rhombohedral barium titanate in R3m, In$_{Ba}$ defect
functional: DD-RSH-CAM
distance from the In atom to its nearest neighbour, O (charge +1): 2.13 Å
displacement of the In atom from the lattice site (charge +1): 0.77 Å
distance from the In atom to its nearest neighbour, O (charge 0): 2.23 Å
displacement of the In atom from the lattice site (charge 0): 0.55 Å
distance from the In atom to its nearest neighbour, O (charge -1): 2.70 Å
displacement of the In atom from the lattice site (charge -1): 0.12 Å

PZT 50/50 in R3m, In$_{Zr}$ defect
functional: HSE06
remark: this charge state isn't settled
distance from the In atom to its nearest neighbour, O (charge +3): 2.09 Å
displacement of the In atom from the lattice site (charge +3): 0.22 Å
distance from the In atom to its nearest neighbour, O (charge -1): 2.09 Å
displacement of the In atom from the lattice site (charge -1): 0.07 Å